near-interface Ge dangling bond with three Ge–Si back bonds in the SiO2/unstrained Si0.75Ge0.25(001) system, Si0.75Ge0.25 side of interface 2, d = 0.6 Å / HSE (remark: one site in one model; one charge is only metastable; this method failed its lab check on Si and SiC) / thermodynamic charge transition level ε(+1/0) referenced to the Si0.75Ge0.25 valence band maximum: -0.33 eV / E_c − E(+1/0), Si0.75Ge0.25: 1.34 eV / (+1/0) charge transition level above the VBM of amorphous SiO2: 3.70 eV / trap depth below the conduction band of amorphous SiO2, +1/0 transition: 3.77 eV